gas-phase reaction Ru(C6H6) + Si(OH)4 → RuH(OSi(OH)3)(C6H6), second reactant: a molecular model of a silanol, in a model with no Si-H; surface modeled: silica; ωB97X-D3(BJ); Hirshfeld partial charge on Ru in the reaction product 0.41 e
methylated amorphous SiO2 (a model of SiOCH), with 2.8 Si-CH3 and 1.4 OH per nm², reaction O-H* + SiMe2(NMe2)2 → O-SiMe2(NMe2)* + HNMe2 (SiMe2(NMe2)2 = bis(dimethylamino)dimethylsilane), 1.45 nm² cell, gas at 10 Pa; transition-state theory on HSE06-D3(BJ)//r²SCAN+rVV10 (remark: r2SCAN+rVV10 missed its lab check on sticking probabilities; one patch of a glass that a learned potential made; the slab may have a lower form); Arrhenius activation energy at 250 °C, relative to the adsorbed state 0.68 eV; lg(k/s⁻¹) for the reaction starting from the adsorbed state, 250 °C 4.5; log10(k_−1/s⁻¹) for the reverse step at 250 °C -1.8; log10 of the fraction of impinging molecules that react at 250 °C -5.5
NaAuSn intermetallic (Pnma), r2SCAN structure, axes b < a < c; PBEsol + Boltzmann transport with a constant relaxation time (remark: the same calculation in r2SCAN missed its lab check on Hall coefficients for a constant mean free path); ordinary Hall effect (OHE) coefficient in a weak a-axis magnetic field at 295 K (negative for electrons) 0.454 ×10⁻¹⁰ m³/C; normal Hall coefficient at 295 K (low field along b, negative for n-type conduction) -1.40 ×10⁻¹⁰ m³/C; ordinary weak-field Hall coefficient at 295 K with the field along the c axis (negative for electron-like carriers) -4.22 ×10⁻¹⁰ m³/C; ordinary ⟨R_H⟩ (295 K, B → 0, orientation average) -1.72 ×10⁻¹⁰ m³/C
the gas-phase dissociation InMe2(CH2SiMe3) → InMe2 + CH2SiMe3; B2GP-PLYP-D3(BJ)//ωB97X-D3(BJ) (remark: not checked against measurements); bond dissociation energy at 0 K 2.78 eV
Si0.5Ge0.5(100)-2×1 with 1 ML of H (one on every dimer atom), C atom (bonded to 2 N, and to Si of the surface) of intact adsorbed 1,3-dimethylimidazol-2-ylidene, coverage 0.82 per nm²; r²SCAN ΔSCF on r²SCAN+rVV10 geometries (remark: one random arrangement of the alloy; at best metastable, as a reacted form is lower; a bond of the surface opens; less sure, as electrons probably drifted into a level that the hole pulls down); C 1s BE (vs. E_vac of the adsorbate-free surface, one-point calibration to experiment) 291.80 eV
wurtzite InN (P63mc), P substitutional on In (P_In), charge +2, no free-carrier scattering, 1e20 defects/cm³; PBEsol (partly with r²SCAN force constants) + T-matrix and Boltzmann transport (remark: the same calculation in r2SCAN missed its lab check on dopants that give free carriers; the defect's scattering is probably a little low; the host's gap nearly or wholly closes in this functional); in-plane (⊥ c) lattice thermal conductivity at 300 K 52.8 W/(m K); κ_ph(300 K) along c 55.9 W/(m K)
InGaZnO4 with an amorphous structure, Ga atom (neighbours O at 1.83, 1.85, 1.85 and 1.92 Å; nearest metal Zn at 3.05 Å; 3.78 Å from the defect) at an O vacancy (charge +2; the missing O was bonded to 2 In, 1 Ga and 1 Zn; nearest metals Ga at 2.1 Å, In at 2.4 Å, Zn at 2.6 Å, In at 2.8 Å and Zn at 3.2 Å); r²SCAN ΔSCF (remark: not checked against measurements; a learned potential made the glass; includes a lasting rearrangement of the glass; without the cell's charged background, about 0.2 eV higher per unit of positive charge); E_B(Ga 2p) − ⟨E_B(Ga 2p, defect-free film)⟩ 0.28 eV
isolated system of one neutral beryllium atom and one neutral phosphorus atom, lowest electronic state found, spin-unrestricted; scalar-relativistic r²SCAN; number of excess majority-spin electrons at a distance of 1.3 Å 1; number of excess majority-spin electrons at a distance of 1.4 Å 1; number of excess majority-spin electrons at a distance of 1.5 Å 1; number of excess majority-spin electrons at a distance of 1.6 Å 1; number of excess majority-spin electrons at a distance of 1.8 Å 1
surface reaction CH3C(CH3)O_ads → CH3C(CH2)O_ads + H_ads on single-crystal Ru(0001); rev-vdW-DF2 (remark: this method missed its lab check); activation barrier relative to the adsorbed reactant 0.32 eV; transition-state energy relative to the gas-phase reactant -0.77 eV
a-InGaZnO (In:Ga:Zn = 4:1:1), O atom (bonded to 3 In at 2.00 to 2.19 Å), defect-free, quenched sample 3; r2SCAN meta-GGA (remark: such values missed their lab check; a learned potential made the glass); nuclear quadrupole coupling constant C_Q of ¹⁷O 4.72 MHz; asymmetry η_Q of the quadrupole coupling tensor 0.73
gaseous Rh(OH)2, name: dihydroxorhodium; r²SCAN-D4//ωB97X-D3(BJ) (remark: not checked against measurements); ionisation energy (vertical) 9.00 eV; electron affinity at the fixed neutral geometry 1.77 eV; EA_adiab 1.95 eV; negative-ion vertical detachment energy 2.09 eV
P21/c Hf0.5Zr0.5O2 with 6.25% of the cations replaced by Gd, charge-balanced by O vacancies at 1.56% site concentration, clamped to the polar phase's (001) plane at 0% biaxial strain, in its own lowest orientation, one quasi-random Hf15Zr15Gd2O63 cell; DFT (PBEsol) (remark: not checked against measurements); shortest pseudocubic lattice parameter 5.053 Å; intermediate pseudo-cubic cell parameter 5.259 Å; long-axis lattice parameter of the pseudocubic cell 5.307 Å
reaction cyclo[CCHCHCHCH]* → CHCHCHCHC* on Si-terminated tetragonal MoSi2(112); harmonic transition-state theory on optB88-vdW//rev-vdW-DF2 (remark: the same calculation in rev-vdW-DF2 missed its lab check on barriers; the surface itself rearranges; the barrier may be too low, as DFT didn't follow the whole path); log10(k_−1/s⁻¹), reverse step, T = 300 °C 3.7
gas-phase dissociative ionization e⁻ + Si(iBu)F3 → SiF3⁺ + iBu + 2 e⁻; B2GP-PLYP-D3(BJ)//ωB97X-D3(BJ) (remark: not checked against measurements); thermochemical threshold at 0 K 13.25 eV
reaction Ru(C6H6)(chd)(g) + Al(CH3)3(g) → RuAl(s) + chd(g) + 25/21 C6H6(g) + 3/14 H2(g) + 13/7 CH4(g), chd: 1,3-cyclohexadiene; CCSD(T) with measured sublimation enthalpies and rev-vdW-DF2's formation energy of the solid; ΔH_r at 298 K -2.54 eV
gaseous hexacarbonylmolybdenum (Mo(CO)6), O atom (bonded to C; one of 6 alike), isolated molecule; HSE06 ΔSCF on r²SCAN+rVV10 geometries (remark: its lab check passed, but lacked some of these elements); binding energy E_b of the oxygen 1s level with respect to the vacuum level on a scale anchored to one measured peak 539.79 eV; oxygen 1s core-electron binding energy shift (ΔCEBE) from O bonded to 2 H in gaseous H2O -0.11 eV